DFT results

r²SCAN predicts that Ti₄InC₂S (space group #187) has an average Bader charge of Ti of 1.57 e, an average Bader charge of In of -0.82 e, an average Bader charge of C of -2.08 e and an average Bader charge of S of -1.29 e.
r²SCAN predicts that SrNbO₃ (space group #140) has an average Bader charge of Sr of 1.63 e, an average Bader charge of Nb of 2.48 e and an average Bader charge of O of -1.37 e.
r2SCAN+U+rVV10 gives CsRbFe₂Cl₈ (space group #12) an average Bader charge of Cs of 0.90 e, an average Bader charge of Rb of 0.89 e, an average Bader charge of Fe of 1.62 e and an average Bader charge of Cl of -0.63 e.
r²SCAN predicts that Ca₂Ag₂F₇ (space group #12) has an average Bader charge of Ag of 1.03 e, an average Bader charge of Ca of 1.69 e and an average Bader charge of F of -0.78 e.
r²SCAN predicts that WPt₆Cu₅ (space group #65) has an average Bader charge of W of 1.42 e, an average Bader charge of Pt of -0.53 e and an average Bader charge of Cu of 0.35 e.
r2SCAN+rVV10 predicts that NbPo₂ (space group #160) has an average Bader charge of Nb of 1.06 e and an average Bader charge of Po of -0.53 e.
r²SCAN predicts that Y₄RhInGe₄ (space group #12) has an average Bader charge of Y of 1.59 e, an average Bader charge of Rh of -1.03 e, an average Bader charge of In of -0.45 e and an average Bader charge of Ge of -1.22 e.
r²SCAN gives Sc₂Ni₂Ga₃ (space group #12) an average Bader charge of Sc of 1.53 e, an average Bader charge of Ni of -1.03 e and an average Bader charge of Ga of -0.34 e.